Computed values

Task: estimate the DFT (r2SCAN) result for BaMg3Ga2 (space group Immm).
Answer: unscreened plasma frequency 3.41 eV, Fermi velocity v_F (rms) 5.52 ×10⁵ m/s, ρλ 24.9 ×10⁻¹⁶ Ω m², plasma frequency along the direction where it is lowest 2.70 eV, highest plasma frequency ω_p in any direction 4.42 eV and figure of merit ρλ along the optimal transport axis 16.7 ×10⁻¹⁶ Ω m²

Task: estimate the DFT (r2SCAN) result for CaAuCd (space group Pnma).
Answer: N(E_F) including spin-orbit coupling 0.42 per eV per atom